orthorhombic Ta₂SnSe₄ (tantalum tin selenide) (space group #44), (100) face, 5.1 Å slab
functional: SevenNet-l3i5 (machine-learned potential)
surface energy γ: 0.6 J m⁻²

tetragonal Cs₃MnI₅ (cesium manganese iodide) (space group #140), neutral missing I atom (next to 6 Cs), 36 atoms/cell
functional: PBEsol+DMFT
largest paramagnetic-state d-shell local moment at long times: 4.868 μB
maximum instantaneous local moment of a d shell: 4.882 μB